First-principles data

Task: estimate the collision-limit rate theory on CCSD(T)//ωB97X-D3(BJ) result for the reaction of In(OH)2F with H2O to form In(OH)3 and HF in the gas phase (remark: the same calculation in ωB97M-V missed its lab check on rates; no saddle was found, and the real rate may be far lower).
Answer: log10 of an upper bound on the rate constant in cm³ molecule⁻¹ s⁻¹ (100 °C, high-pressure limit) -13.4, log10 of an upper bound on the rate constant in cm³ molecule⁻¹ s⁻¹ (200 °C, high-pressure limit) -12.5, log10 of an upper bound on the rate constant in cm³ molecule⁻¹ s⁻¹ (300 °C, high-pressure limit) -12.0 and log10 of an upper bound on the rate constant in cm³ molecule⁻¹ s⁻¹ (400 °C, high-pressure limit) -11.6